{"formula": "Cs2KAs", "sg": "P63/mmc", "xc": "self-consistent phonons (a learned potential corrected by r²SCAN+rVV10, on DFT's structure as the potential relaxed it when warm)", "anharmonicity σ at 600 K by SCPH in a potential corrected to r2SCAN+rVV10": 0.45, "anharmonicity σ, without zero-point motion, at 600 K by SCPH in a potential corrected to r2SCAN": 0.44}